Simulation summary

1. Ta3WSe8, neutral Se vacancy (site 3 of 4) in a sheet, 36-atom cell: MS-PBEl (remark: doubtful: a label or description may not fit the structure that was computed) work function φ 5.38 eV
2. Mn2Ag2AsS6 (space group C2/m), (110) surface, 15.2 Å film: HSE12 (remark: not the ground state; doubtful: this k-mesh is coarse for a metal) work function φ 5.12 eV